Calculated properties

| formula | space group | theory | remark | result |
|---|---|---|---|---|
| CsTmS₂ | No. 194 | HSE06 | 4f levels left out | theoretical minimum direct band gap 3.85 eV |
| YTiSbO₆ | No. 149 | HSE06 | - | theoretical minimum direct band gap 4.79 eV; bandgap calculated with spin–orbit coupling (SOC) 4.64 eV; theoretical minimum direct band gap with spin-orbit coupling 4.79 eV |